KNaPuCl6 [Cm]
functional: LDA+U
remark: doubtful: it includes the strain energy of another functional's geometry
energy of mixing from K2PuCl6 and Na2PuCl6 in the C2/m structure: 8.008 meV/atom